Computed values

Na2SrV4O12 (P4/nbm, tetragonal) by DFT-r2SCAN -> heat of formation -2.67 eV per atom
L12 HfIr3 by DFT-r2SCAN -> average formation energy E_f for a vacancy set 3.10 eV
paramontroseite VO2 (Pnma) by DFT-r2SCAN -> heat of formation -2.57 eV per atom; vs measured: VO2 (II): formation enthalpy -721 kJ/mol, or -2.49 eV/atom (298 K)
LaWN2 (Pnma, orthorhombic) by DFT-r2SCAN -> net magnetic moment μ 0.00 μ_B/atom